Computed values

1. SrCaMg2Ag4 (space group Pmm2): r²SCAN mass per unit volume 5.160 g/cm^3, average nearest-neighbor distance 2.906 Å, cell parameter a 4.753 Å, cell length b 7.129 Å, c lattice constant 5.772 Å, avg. distance from Ag to its 6 NNs 2.897 Å
2. scheelite-type gadolinium vanadate: r²SCAN magnetization M 1.17 Bohr magnetons per atom
3. distrontium cuprate (space group Immm), Mg_Cu, 1/5 substitution: r²SCAN DOS near E_F (about ±0.4 eV) 0.124 states/eV per atom
4. HfS4Se4Sn3 (space group P3m1), V_S^{×} (site 1 of 4), simulation box of 36 atoms: DD-PBE0 calculated energy gap between occupied and unoccupied states 0.000 eV